According to HSE06-D3(BJ)//r²SCAN+rVV10, the etch step (*O)3Si(OCH3) + HF(g) + H2O(g) → (*O)2SiF(OCH3) + *OH + H2O(g) (HF breaking the Si-O back bond, with H2O as the proton's relay) on α-cristobalite SiO2(101) slab terminated by 4.9 single Si–OH groups per nm² of surface (1.63 nm² cell) (remark: not checked against measurements; a better way to the gas may need less; the product is barely a minimum) has a desorption energy of the gaseous product of 0.52 eV.

According to RPBE//r²SCAN+rVV10, the etch step (*Si)2(*SiCl)SiCl → the surface without it + SiCl2(g) (SiCl2 leaving, with its neighbour's Cl; biaxially strained by -2%) on Si(100)(2×1) with two Cl atoms per dimer (one on each Si) (1.14 nm² cell) (remark: r2SCAN+rVV10 missed its lab check on desorption; for the first to leave a perfect terrace; the product is barely a minimum) has a desorption energy of the gaseous product of -0.18 eV.

At the HSE06-D3(BJ)//r²SCAN+rVV10 level, the reaction N-H* + GaMe3 → N-GaMe2* + CH4 (first ligand exchange) on (10-10) surface of AlN with one NH2 group on each outermost aluminum atom and one hydrogen atom on each outermost nitrogen atom (0.93 nm² cell) (remark: not checked against measurements; includes a rearrangement after desorption) shows a desorption energy of the gaseous product of -0.11 eV.

According to ωB97M-V//r²SCAN+rVV10, the etch step *Hf + *OH + HF(g) → *Hf-F + H2O(g) (HF turning OH into H2O) on hydroxylated monoclinic HfO2(-111) bearing 2.3 μ1-OH, 2.3 bridging OH and 2.3 H2O per nm² (1.31 nm² cell) (remark: not checked against measurements; a better way to the gas may need less) has a desorption energy of the gaseous product of 1.12 eV.

At the HSE06-D3(BJ)//r²SCAN+rVV10 level, the reaction N-H* + HfCp(NMe2)3 → N-Hf(C5H5)(NMe2)2* + HNMe2 (first ligand exchange) on β-Si3N4(0001) terminated with 6.0 NH2 and 6.0 NH groups per nm² (1.50 nm² cell) (remark: not checked against measurements; includes a rearrangement after desorption) shows a desorption energy of the gaseous product of -0.55 eV.

At the r²SCAN+rVV10 level, the etch step *OH + *OH → *O + H2O(g) (H2O forming from OH and a neighbouring OH; once the site has reacted with 2 HCl) on pristine α-Al2O3(0001) (1.37 nm² cell) (remark: not checked against measurements) shows a desorption energy of the gaseous product of 1.39 eV.

At the rev-vdW-DF2//r²SCAN+rVV10 level, the etch step *AlBr + *Br → AlBr2(g) (the Al is an adatom, and takes Br from the terrace) on Al(111) with 3.6 Br/nm² on the terrace (1.10 nm² cell) (remark: not checked against measurements; the open-shell product is less sure) shows a desorption energy of the gaseous product of 2.26 eV.

At the rev-vdW-DF2//r²SCAN+rVV10 level, the reaction GeH4(g) + Cl* → GeH3* + HCl(g) (exchange with a surface group; the two bonds swap partners) at a surface Ge atom next to Si on chlorine-covered silicon (001) 2×1 surface (2.36 nm² cell) (remark: not checked against measurements; includes a rearrangement after desorption) shows a desorption energy of the gaseous product of -0.17 eV.

At the rev-vdW-DF2//r²SCAN+rVV10 level, the reaction SiH4(g) + Cl* → H* + SiH3Cl(g) (exchange with a surface group; the two bonds swap partners) at a surface Si atom on Cl-covered Si(001)-2×1, with one P atom just under the site (2.36 nm² cell) (remark: not checked against measurements; includes a rearrangement after desorption) shows a desorption energy of the gaseous product of -0.20 eV.

At the rev-vdW-DF2//r²SCAN+rVV10 level, the ligand transfer F* + HCl → Cl* + HF, which hands Cl to a top Zn atom (originally bonded to 4 F and 1 O) on fluorinated w-ZnO(10-10) (11.9 F/nm²) (1.34 nm² cell) (remark: not checked against measurements; includes a rearrangement after desorption; the surface is metastable, as it has a lower form) shows a desorption energy of the gaseous product of -0.13 eV.

According to ωB97M-V//r²SCAN+rVV10, the etch step *OH + *OH → *O + H2O(g) (H2O forming from OH and a neighbouring OH; once the site has reacted with 2 HCl) on clean NiO(100) (1.38 nm² cell) (remark: not checked against measurements; no Hubbard U) has a desorption energy of the gaseous product of -0.11 eV.

At the r²SCAN+rVV10 level, the reaction O-H* + Ta(NtBu)(NEt2)3 → O-Ta(NtBu)(NEt2)2* + HNEt2 (first ligand exchange) on hydroxylated hexagonal La2O3(0001), with 10.0 OH per nm² (1.20 nm² cell) (remark: not checked against measurements; includes a rearrangement after desorption) shows a desorption energy of the gaseous product of -0.55 eV.

At the rev-vdW-DF2//r²SCAN+rVV10 level, the etch step *MoBr + *Br → MoBr2(g) (the Mo is an adatom, and takes Br from the terrace) on Mo(110) with 0.9 Br per nm² on its terrace (1.12 nm² cell) (remark: not checked against measurements; the open-shell product is less sure) shows a desorption energy of the gaseous product (from its lowest adsorbed form found) of 6.18 eV.

At the rev-vdW-DF2//r²SCAN+rVV10 level, the ligand transfer F* + SiCl(CH3)3 → Cl* + SiF(CH3)3, which hands Cl to a top La atom (originally bonded to 9 F) on (0001) LaF3 surface (1.33 nm² cell) (remark: not checked against measurements; includes a rearrangement after desorption) shows a desorption energy of the gaseous product of -0.38 eV.

According to rev-vdW-DF2//r²SCAN+rVV10, the reaction H* + H* → H2(g) (recombinative desorption) at neighbouring atoms of two dimers in one row (Si-H and Si-H) on otherwise clean Si(001)-2×1 in which one C atom sits in the nearest like top site that has no bond to the site (2.36 nm² cell) (remark: not checked against measurements; a bare dimer is flat rather than buckled in some state; a state with two lone dangling bonds may have a lower, spin-polarized form; includes a rearrangement after desorption) has a desorption energy of the gaseous product of -0.36 eV.

According to HSE06-D3(BJ)//r²SCAN+rVV10, the ligand transfer F* + SiCl4 → Cl* + SiFCl3, which hands Cl to a top Zr atom (originally bonded to 5 F and 3 O) on fluorinated (-111) surface of monoclinic ZrO2 with 18.0 F atoms per nm² (1.33 nm² cell) (remark: not checked against measurements; includes a rearrangement after desorption; the starting site has a lower form; the surface is metastable, as it has a lower form) has a desorption energy of the gaseous product of 0.02 eV.